DFT results

According to DFT-PBEsol, orthorhombic TiIrO₄ [Cmmm, orthorhombic] (+0.5% [001] uniaxial strain) has a distance from Ir to its farthest first-shell neighbor of 1.979 Å and an average strain perpendicular to the loading direction of -0.178 %.